According to r2SCAN, Th2NbB6C3 (P6/mmm) has an electric field gradient Vzz at Th of -0.40 ×10²¹ V/m², an EFG asymmetry (Th) of 0.00, a magnitude of CQ(Th) of 30.4 MHz, a highest ν_NQR(Th) of 9.11 MHz, an electric field gradient Vzz at Nb of 6.11 ×10²¹ V/m² and an EFG asymmetry (Nb) of 0.00. According to r2SCAN, Ca3Ta2O8 (Cmce) has an enthalpy of formation of -3.24 eV/atom.